Simulation summary

Q: What does PBEsol give for Se substituting for S in LaCu3S3 (R-3) (1 in 12)?
A: The substitution energy is 0.40 eV.

Task: estimate the HSE06 result for a Fe_V center in Nb2VW (P4/mmm, tetragonal) (1 out of 8) (remark: not the ground state; doubtful).
Answer: substitution energy 0.75 eV

Q: What does PBEsol give for an Os_Fe center (13-fold site) in Fe2Si (P-62m, hexagonal) (1 out of 18) (remark: doubtful: it relaxed to a cell whose proportions differ from the given one's by over 8%)?
A: The substitution energy is 0.57 eV.

Task: estimate the r2SCAN+SOC result for an Al_Ga center (8-fold site) in Ti4VGa3 (I4/mmm, tetragonal) (1 out of 12).
Answer: substitution energy 0.19 eV

Task: estimate the OFR2 result for a Ge_Al center in B20 PtAl (1 out of 16) (remark: doubtful: it includes the strain energy of another functional's geometry).
Answer: substitution energy 1.54 eV

Q: What does PBEsol give for V substituting for Al in ZnAl2O4 spinel (Fd-3m) (1 in 8)?
A: The substitution energy is 2.62 eV.

Task: estimate the r2SCAN+D3(BJ)-ATM result for a N_O center (next to 1 Ga and 2 Ta) in GaTaO4 (Cmmm, orthorhombic) (1 out of 16).
Answer: substitution energy 4.86 eV

Q: What does MACE-MPA-0 (machine-learned potential) give for a Re_Mn center (site 1 of 2) in Ti3Mn2 (P4/mmm, tetragonal) (1 out of 16)?
A: The substitution energy is 0.12 eV.

Q: What does HSE06 give for Nb substituting for Ga in wurtzite GaP (P63mc) (1 in 18) (remark: doubtful: it includes the strain energy of another functional's geometry)?
A: The substitution energy is 1.54 eV.

Q: What does HSE06 give for a Pb_As center in Ca2AlGeAs (P-1, triclinic) (1 out of 6)?
A: The substitution energy is 2.59 eV.

Q: What does r2SCAN give for a Cu_Pt center in La3IrPt (C2/m, monoclinic) (1 out of 6)?
A: The substitution energy is 2.49 eV.

Q: What does LDA give for P substituting for S (site 1 of 2) in In3Ga3S2Te4 (Cm) (1 in 6) (remark: doubtful: it includes the strain energy of another functional's geometry)?
A: The substitution energy is 1.68 eV.